Computed values

compound  symmetry  theory  D(E) averaged from about 0.2 eV below to about 0.2 eV above E$_{F}$ [states/eV per atom]  spin polarization P close to the Fermi level [%]  highest spin moment of any atom [μ_B]
tetragonal AgAuMn  I4mm, #107  HSEsol  0.297  -21.21  4.341